Simulation summary

At the hybrid DFT (HSE06) level, the (110) facet of zinc-blende aluminium phosphide (5.8 Å thick film) shows an ionization energy of 6.07 eV.

At the DFT (PBEsol) level, the (11-20) facet of rhombohedral GaInMgO<sub>4</sub> in R3m, rhombohedral (5.0 Å thick film) shows an ionization energy of 5.82 eV.

According to HSE06@PBE, the (100) facet of monoclinic Al<sub>4</sub>F<sub>3</sub>N<sub>3</sub> in C2, monoclinic (12.3 Å thick film) has an ionization energy of 5.69 eV.

At the PBE+D3 level, a sheet of Bi2Te2Se in R-3m (2 layers) shows an ionization energy of 5.09 eV.

At the r2SCAN+rVV10 level, the (010) facet of monoclinic InLa<sub>2</sub>O<sub>6</sub>Sc in P2<sub>1</sub>/c, monoclinic (5.9 Å thick film) shows an ionization energy of 5.59 eV.

At the hybrid DFT (HSE06) level, the (11-20) facet of trigonal ordered Cd<sub>0.5</sub>Hg<sub>0.5</sub>S in P3m1, trigonal (8.3 Å thick film) shows an ionization energy of 6.50 eV.

According to PW91, the (100) facet of tetragonal As<sub>2</sub>In<sub>3</sub>Sb in I-4m2, tetragonal (6.6 Å thick film) has an ionization energy of 4.63 eV.

At the r2SCAN+D3(BJ) level, the (11-20) facet of trigonal Cu<sub>2</sub>InO<sub>4</sub>Sc in P-3m1, trigonal (4.9 Å thick film) shows an ionization energy of 4.28 eV.